Computed values

- V6Ni5Cu4 [P42/mnm]: DFT (r2SCAN) calculated band gap 0.00 eV
- Ni$_3$CuAl$_4$ [P4/mmm]: DFT (r2SCAN) volume 12.0 Å³ per atom
- Ti$_3$CrC [C2/m]: DFT (r2SCAN) largest atomic moment 3.26 μB, magnetisation 0.00 T, size of the spin polarisation at Fermi level 0.00 %, lead of parallel spins over the best other order -522 meV per magnetic atom
- CoSiTe$_4$ [P2/m]: r²SCAN+rVV10 density 6.62 g/cm³, energy above competing phases 221 meV/atom, cohesive energy 3.25 eV/atom, states at Fermi level 0.31 per eV per atom
- NaCdAs [Pnma]: DFT (r2SCAN) shear modulus 23 GPa, Young's modulus 58 GPa
- Ca$_3$GeS [Cmcm], start: HSE06: G₀W₀@HSE06 with spin-orbit coupling margin of the class by G0W0 0.23 eV, inversion energy by G0W0 (negative if inverted) 0.23 eV, lasting inversion energy by G0W0 0.23 eV
- Mn$_3$CoGe [P2$_1$3], (201) face: DFT (r2SCAN) surface energy 1.72 J/m²
- NdNi2SbO6 [P212121]: r²SCAN+U+rVV10 (remark: 4f levels left out) calculated least direct gap 2.96 eV
- Ba$_3$Zn$_3$Bi$_4$ [Cm]: DFT (r2SCAN) calculated band gap 0.00 eV
- CrMoO3 [P-3]: r²SCAN+U volume 10.8 Å³ per atom
- CaMn$_3$Ge [Pm]: DFT (r2SCAN) formation energy -0.01 eV per atom
- La$_3$Zr$_5$Ta$_2$ [Pm]: DFT (r2SCAN) (remark: the magnetic order is undecided) magnetic moment 0.00 μB per atom
- NiFe$_2$Se$_3$ [P$\bar{1}$]: r²SCAN+rVV10 largest atomic moment 3.15 μB, magnetisation 0.00 T, lead of parallel spins over the best other order -117 meV per magnetic atom
- GeV3OS4 [P-1]: r²SCAN+rVV10 density 4.18 g/cm³, energy above competing phases 97 meV/atom, cohesive energy 5.04 eV/atom, states at Fermi level 0.20 per eV per atom
- Ru2VO7 [P2/c]: r²SCAN+rVV10 calculated band gap 0.08 eV
- aluminum phosphate [P2$_1$/c]: DFT (r2SCAN) calculated band gap 5.80 eV; vs experiment: AlPO4 (phase not stated): optical gap = 8.1 eV
- Sn$_2$Ge [P4$_2$/ncm]: DFT (r2SCAN) density 5.38 g/cm³, energy above competing phases 42 meV/atom, cohesive energy 3.42 eV/atom
- VMoCoAgZnSi [P$\bar{1}$]: DFT (r2SCAN) volume 13.5 Å³ per atom
- Mo4Si [R-3m]: DFT (r2SCAN) density 9.21 g/cm³, energy above competing phases 113 meV/atom, cohesive energy 5.59 eV/atom, states at Fermi level 0.49 per eV per atom
- SrCu$_2$S$_2$ [I4$_1$/amd]: DFT (r2SCAN) volume 22.1 Å³ per atom
- CrFe$_4$SiB$_2$ [I4/mcm]: DFT (r2SCAN) formation energy -0.21 eV per atom
- MnSc$_2$Se$_4$ [C2/m]: r²SCAN+rVV10 density 4.81 g/cm³, cohesive energy 4.91 eV/atom
- Cr2Ge [I4/mcm]: DFT (r2SCAN) largest atomic moment 3.12 μB, magnetisation 0.00 T, size of the spin polarisation at Fermi level 0.00 %
- WRu [P63/mmc], no spin: DFT (r2SCAN) formation energy 0.09 eV per atom